[TM] Pb2Mg2S3Se (space group No. 25): computed band gap = 0.8 eV
[LDA+SOC] rock-salt InN (space group No. 225), +1% uniaxial strain parallel to [111]: density of states within about 0.2 eV of the Fermi level = 0.051 states/eV per atom